Al-doped polar orthorhombic ZrO₂ (Pca2₁) with Al on 12.5% of cation sites and charge-compensating vacancies on 3.12% of O sites, no applied stress, one quasirandom Zr₂₈Al₄O₆₂ supercell, single-domain homogeneous reversal, Pbcm-mediated, O crossing from one side of the cation planes to the other
functional: DFT-PBEsol
remark: the same calculation in r2SCAN+rVV10 missed its lab check; the polar phase is strongly distorted; real films switch at far lower fields
intrinsic coercive field from the maximum slope of the switching path, forward: 18.3 MV/cm
intrinsic E_c from the steepest slope of the path (backward): 13.9 MV/cm

Gd-doped polar orthorhombic ZrO₂ (Pca2₁) with Gd on 6.25% of cation sites and charge-compensating vacancies on 1.56% of O sites, biaxially strained (-1%) (001) film, single Zr₃₀Gd₂O₆₃ SQS, coherent polarization reversal by exchange of the polar and nonpolar spacer layers
functional: DFT (LDA)
remark: the same calculation in r2SCAN+rVV10 missed its lab check; real films switch at far lower fields
intrinsic coercive field from the maximum slope of the switching path, forward: 8.0 MV/cm
intrinsic E_c from the steepest slope of the path (backward): 5.6 MV/cm